Computed values

| formula | symmetry | theory | result |
|---|---|---|---|
| TiNb3Te3I5 | Cm | HSE06 | calculated direct band gap 1.06 eV |
| Na6Cd9TiSn2O18 | C2 | HSE06 | calculated direct band gap 2.38 eV; ρ 6.34 g/cm³; decomposition energy (negative if stable) 21 meV/atom |
| PtSnTe2Cl2 | R-3m | HSE06 | calculated direct band gap 1.33 eV |
| GdScWO6 | Pna2_1 | HSE06 | calculated direct band gap 4.99 eV; ρ 7.22 g/cm³; decomposition energy (negative if stable) -13 meV/atom |
| MgZr(BO3)2 | R-3 | HSE06 | calculated direct band gap 6.17 eV |
| Mg3Si(BO3)2(CO3)2 | C2 | HSE06 | calculated direct band gap 6.38 eV |
| Ba3GaN3 | P6_3/m | HSE06 | calculated direct band gap 1.28 eV |
| Ag6PbSnGe6Si2P12 | Cm | HSE06 | calculated direct band gap 0.86 eV |